monoclinic As4S3Te3 [#8], 2D form, 2-layer by LDA (remark: doubtful) -> E_vac − E_CBM 5.86 eV
CsLi2BiBr6 [R-3], Ti substituting for Bi, 1 in 4 by r2SCAN+rVV10 -> net spin magnetisation per cell 1 μB, largest local spin magnetic moment μ_spin 0.934 μB